* H at an interstitial site in a-InGaZnO4, 168-atom model no. 1, EF = E_CBM, chemical potential from ½H2: HSE06 (relaxed in HSE06) (remark: a learned potential made the glass; the activation energy is too high, to judge by measurements; the highest saddle's energy is only estimated) lowest formation energy plus long-range migration barrier (charge +1) 0.40 eV